Calculated properties

At the RPBE level, the fcc Ir Σ9 (221)[1$\bar{1}$0] symmetrical tilt grain boundary containing W (solute coverage 1.13 atoms/nm²) (remark: the same calculation in r2SCAN missed its lab check) shows an E$_{seg}$ at the most stable site (reference: most stable site in bulk Ir, negative = bound) of -0.19 eV.